DFT results

Q: What does PBEsol give for CSi<sub>3</sub>O<sub>8</sub> (P3m1, #156) (remark: doubtful)?
A: The m<sub>h</sub>* (harmonic average over directions) is 1.343 m_0.

Q: What does GFN1-xTB (tight binding) give for SnSi<sub>7</sub>C<sub>8</sub> (P3m1, #156) (biaxially strained by +2.4% in the (0001) plane, cell otherwise fixed)?
A: The m<sub>h</sub>* (harmonic average over directions) is 1.723 m_0, the energy difference ΔE with respect to the unstrained lattice is 20.46 meV/atom and the average in-plane normal stress (+ tensile, − compressive) is 11.23 GPa.

Task: estimate the revPBE result for β-CuCl.
Answer: m<sub>h</sub>* (harmonic average over directions) 1.375 m_0
In experiments on CuCl (F-43m), the hole mass is 2 m_e (from emission band temperature shift, exciton-electron collision emission).

Q: What does r2SCAN give for Sc4Al3N7 (R3m)?
A: The m<sub>h</sub>* (harmonic average over directions) is 0.456 m_0 and the energy relative to the R-3m ordering with 29% unlike pairs is 0.191 meV/atom.

Q: What does AM05 give for HfSi<sub>5</sub>N<sub>8</sub> (Pm, #6)?
A: The m<sub>h</sub>* (harmonic average over directions) is 1.120 m_0.

Q: What does PBE give for InGaP<sub>2</sub> (P3m1, #156)?
A: The m<sub>h</sub>* (harmonic average over directions) is 0.158 m_0.

Task: estimate the PBEsol result for Li<sub>6</sub>TeO<sub>6</sub> (R-3, #148) (biaxially strained by +3.6% in the (0001) plane, cell otherwise fixed) (remark: doubtful).
Answer: m<sub>h</sub>* (harmonic average over directions) 7.003 m_0

Task: estimate the SCAN result for Al<sub>4</sub>AsSb<sub>3</sub> (I-42m, #121).
Answer: m<sub>h</sub>* (harmonic average over directions) 0.203 m_0, Hill-averaged shear modulus G<sub>H</sub> 34.97 GPa, polycrystalline Young's modulus (Hill) 87.97 GPa, elastic constant C<sub>11</sub> 93.03 GPa and elastic constant C<sub>12</sub> 44.31 GPa

Task: estimate the PBE result for KLiNb<sub>2</sub>O<sub>6</sub> (R3m, #160) (R3m atomic arrangement with 70% mixed pairs).
Answer: m<sub>h</sub>* (harmonic average over directions) 2.222 m_0, max. Γ phonon freq. (computed cell) 894.8 cm⁻¹ and relative energy vs. R3 ordering 189.8 meV/atom

Task: estimate the PBE result for SnSi<sub>11</sub> (Cm, #8) (-2.25% [001] uniaxial strain).
Answer: m<sub>h</sub>* (harmonic average over directions) 0.213 m_0, energy difference ΔE with respect to the unstrained lattice 5.071 meV/atom and uniaxial stress (tension positive) -3.401 GPa

Task: estimate the r2SCAN result for Cu3NbSe2S2 (Cmm2).
Answer: m<sub>h</sub>* (harmonic average over directions) 0.682 m_0

Q: What does r2SCAN+rVV10 give for MgTiGeO<sub>5</sub> (Amm2, #38) ((010)-plane biaxial strain: +2.4%) (remark: doubtful)?
A: The m<sub>h</sub>* (harmonic average over directions) is 2.434 m_0.